Computed values

We ran r2SCAN+U shifted to the HSE06 gap on Ca3Mn2O7 [Cmc21] and found that its a-axis refractive index at 589 nm is 2.46, its refractive index along the b axis at 589 nm is 2.54 and its refractive index for 589 nm light polarised parallel to the c-axis is 2.53. We ran r2SCAN+rVV10 shifted to the HSE06 gap on BaSr2As4 [No. 43] and found that its a-axis refractive index at 589 nm is 4.48, its refractive index along the b axis at 589 nm is 3.36 and its refractive index for 589 nm light polarised parallel to the c-axis is 3.19. We ran r2SCAN shifted to the HSE06 gap on Fr4RhO5 [No. 79] and found that its refractive index for 589 nm light polarised normal to the c axis is 3.01 and its refractive index for 589 nm light polarised parallel to the c-axis is 2.20. We ran r2SCAN+rVV10 shifted to the HSE06 gap on RbInSnBr6 [No. 149] and found that its refractive index for 589 nm light polarised normal to the c axis is 2.01 and its refractive index for 589 nm light polarised parallel to the c-axis is 1.96. We ran r2SCAN+U shifted to the HSE06 gap on GeV3O9 [No. 9] and found that its RI at 589 nm (vibration direction 6° from a) is 2.43, its refractive index at 589 nm nearly normal to the ab plane is 2.93 and its refractive index along the b axis at 589 nm is 3.02. We ran r2SCAN shifted to the HSE06 gap + spin-orbit coupling on K2LiIrH6 [P-3m1] and found that its refractive index for 589 nm light polarised normal to the c axis is 1.76 and its refractive index for 589 nm light polarised parallel to the c-axis is 1.81. When Ruddlesden–Popper Sr3Ti2O7 [No. 139] is calculated with r2SCAN shifted to the HSE06 gap, the refractive index for 589 nm light polarised normal to the c axis is 2.18 and the refractive index for 589 nm light polarised parallel to the c-axis is 2.21. We ran r2SCAN shifted to the HSE06 gap on BaCuZn2F8 [No. 2] and found that its RI at 589 nm (vibration direction 32° from a) is 1.44, its principal refractive index at 589 nm (38° from b) is 1.47 and its principal refractive index at 589 nm (axis inclined 12° to c) is 1.49. We ran r2SCAN+rVV10 shifted to the HSE06 gap on Tb5C2Br9 [P21/c] and found that its principal refractive index at 589 nm (axis inclined 58° to c) is 2.25, its refractive index along the b axis at 589 nm is 2.29 and its RI at 589 nm (vibration direction 27° from a) is 2.35. We ran r2SCAN+U shifted to the HSE06 gap on Na3Sc3VO8 [R-3m] and found that its refractive index for 589 nm light polarised normal to the c axis is 1.98 and its refractive index for 589 nm light polarised parallel to the c-axis is 1.81. When Fe3Al5O12 [No. 12] is calculated with r2SCAN+U shifted to the HSE06 gap, the RI at 589 nm (vibration direction 17° from a) is 1.93, the refractive index along the b axis at 589 nm is 1.94 and the principal refractive index at 589 nm (axis inclined 17° to c) is 1.95. We ran r2SCAN+U shifted to the HSE06 gap on FeP3O9 [Cc] and found that its refractive index along the b axis at 589 nm is 1.68, its RI at 589 nm (vibration direction 58° from a) is 1.69 and its principal refractive index at 589 nm (axis inclined 21° to c) is 1.71. We ran r2SCAN+rVV10 shifted to the HSE06 gap on Rb3Na2TlBi2 [No. 156] and found that its refractive index for 589 nm light polarised normal to the c axis is 3.38 and its refractive index for 589 nm light polarised parallel to the c-axis is 2.84. We ran r2SCAN+rVV10 shifted to the HSE06 gap on PmAcS3 [No. 62] and found that its a-axis refractive index at 589 nm is 2.67, its refractive index along the b axis at 589 nm is 2.70 and its refractive index for 589 nm light polarised parallel to the c-axis is 2.71. When FrVTe2 [C2/c] is calculated with r2SCAN+rVV10 shifted to the HSE06 gap, the refractive index at 589 nm nearly normal to the ab plane is 1.89, the RI at 589 nm (vibration direction 9° from a) is 2.29 and the refractive index along the b axis at 589 nm is 2.43. We ran r2SCAN+rVV10 shifted to the HSE06 gap on C20H18CdN8O10 [No. 2] and found that its principal refractive index at 589 nm (40° from b) is 1.50, its principal refractive index at 589 nm (axis inclined 31° to c) is 1.92 and its RI at 589 nm (vibration direction 29° from a) is 2.37.